Computed values

Within HSE06 hybrid DFT, an oxygen-on-carbon substitution paired with a missing silicon atom (O_C–v_Si) in 4H-silicon carbide (4H polytype, charge +1, spin 3/2, on the hexagonal site of C and the quasi-cubic site of Si, about Cs symmetry, nucleus: C with 4 Si at 1.88 to 1.90 Å, 2.9 Å from the atom with the most spin, mean of 4 alike) (remark: a state with opposed spins is lower; not HSE06's ground state) is found to have a ¹³C hyperfine tensor eigenvalue with the smallest absolute value of 5.31 MHz, a middle principal component of the carbon-13 HFC tensor (ordered by magnitude) of 5.42 MHz, a ¹³C hyperfine principal value A_zz (largest in magnitude) of 10.2 MHz and a core-polarization contribution to the ¹³C isotropic hyperfine coupling constant of -1.54 MHz.